DFT results

Ru₂₇WSi₂₆ [Pm3̄m, No. 221]
functional: r2SCAN meta-GGA
occupied Ru d-band center: -3.93 eV

MoRu40Si39 [I4/m]
functional: r2SCAN meta-GGA
occupied Ru d-band center: -3.70 eV